Calculated properties

compound, space group, case, functional, remark, result, measured
cadmium dichloride (CdCl2), R-3m, +1.5% shear strain between [0001] and [1-100], PBE+D3(BJ), -, frequency of the lowest Γ-point optical mode (negative values denote imaginary frequencies) 125.5 cm-1, -
4H-Ge, P63/mmc, +1.8% shear strain between [1-100] and [11-20], GGA-PBE, -, frequency of the lowest Γ-point optical mode (negative values denote imaginary frequencies) 46.56 cm-1, -
AlBNSb, R3m, -, GGA-PBEsol, -, frequency of the lowest Γ-point optical mode (negative values denote imaginary frequencies) 77.14 cm-1, -
SnGeC14, P-4m2, +1% biaxial strain in the (001) plane, GGA-PBE, -, frequency of the lowest Γ-point optical mode (negative values denote imaginary frequencies) 219.0 cm-1; one-third of the trace of the high-frequency dielectric tensor 7.163, -
CdHgTe2, P3m1, at 2 GPa, GGA-PBE, -, frequency of the lowest Γ-point optical mode (negative values denote imaginary frequencies) 14.48 cm-1, -
calcite-type cadmium(II) carbonate, -, +3% biaxial strain in the (0001) plane, GGA-PBEsol, -, frequency of the lowest Γ-point optical mode (negative values denote imaginary frequencies) 95.20 cm-1; one-third of the trace of the high-frequency dielectric tensor 3.449; directionally averaged long-wavelength refractive index 1.857; refractive index difference ne − no -0.293, "unstrained CdCO3 (calcite type, R-3c): refractive index = 1.607 (at 589 nm, along c)"
Hf3Si3N8, R3, -, MACE-MPA-0 (machine-learned potential), -, frequency of the lowest Γ-point optical mode (negative values denote imaginary frequencies) 79.24 cm-1, -
diindium trioxide (In2O3), P-4m2, -, GGA-PBEsol, -, frequency of the lowest Γ-point optical mode (negative values denote imaginary frequencies) -75.18 cm-1, -
HgZnS2, P3m1, "+3% uniaxial strain along [11-20], other dimensions held", Stillinger-Weber (force field), -, frequency of the lowest Γ-point optical mode (negative values denote imaginary frequencies) 67.53 cm-1, -
HfTi2N2O, I4mm, -, MACE-MPA-0 (machine-learned potential), -, frequency of the lowest Γ-point optical mode (negative values denote imaginary frequencies) 124.0 cm-1, -
LiGd2ZnIn2, P-6m2, -, PET-OMat-S (machine-learned potential), -, frequency of the lowest Γ-point optical mode (negative values denote imaginary frequencies) -37.20 cm-1, -
Pb2BiVO6, P4/mmm, -, MACE-MPA-0 (machine-learned potential), not the ground state, frequency of the lowest Γ-point optical mode (negative values denote imaginary frequencies) -147.8 cm-1, -
HfW, Cmmm, -, GGA-PBE, -, frequency of the lowest Γ-point optical mode (negative values denote imaginary frequencies) 86.85 cm-1, -
lead(II) titanate (PbTiO3), Pm-3m, on the lattice of PbSnO3, DFT-LDA, -, frequency of the lowest Γ-point optical mode (negative values denote imaginary frequencies) -273.0 cm-1, -
wurtzite aluminium antimonide, -, -, DFT-LDA, -, frequency of the lowest Γ-point optical mode (negative values denote imaginary frequencies) 44.87 cm-1, -
SnPtS4, P2/m, -, PET-OMat-S+D3(BJ) (machine-learned potential), -, frequency of the lowest Γ-point optical mode (negative values denote imaginary frequencies) 102.0 cm-1, -
CoNiSi4, P4/mmm, -3% biaxial strain in the (001) plane, GGA-PBEsol, -, frequency of the lowest Γ-point optical mode (negative values denote imaginary frequencies) 205.0 cm-1, -
L12 NbCo3, Pm-3m, "-3% biaxial strain in the (001) plane, other dimensions held", PET-OMAD-S (machine-learned potential), -, frequency of the lowest Γ-point optical mode (negative values denote imaginary frequencies) 202.9 cm-1, -
NiAs-type aluminum monophosphide, P63/mmc, -0.5% biaxial strain in the (0001) plane, GFN1-xTB (tight binding), -, frequency of the lowest Γ-point optical mode (negative values denote imaginary frequencies) 154.7 cm-1, -
Ga6AlAs6Sb, Cm, -, PET-OMat-S (machine-learned potential), -, frequency of the lowest Γ-point optical mode (negative values denote imaginary frequencies) 56.01 cm-1, -
InSbSeTe2, -, sheet, GGA-PBEsol, -, frequency of the lowest Γ-point optical mode (negative values denote imaginary frequencies) 19.94 cm-1, -
InVSe4, P21/c, -, MACE-MPA-0 (machine-learned potential), -, frequency of the lowest Γ-point optical mode (negative values denote imaginary frequencies) 47.96 cm-1, -
Al4Se3S, P3m1, -3% biaxial strain in the (0001) plane, PBE+D3(BJ), -, frequency of the lowest Γ-point optical mode (negative values denote imaginary frequencies) 21.93 cm-1; one-third of the trace of the high-frequency dielectric tensor 6.891, -
CsHf2P2, I4/mmm, -, GGA-PBE, -, frequency of the lowest Γ-point optical mode (negative values denote imaginary frequencies) 33.63 cm-1, -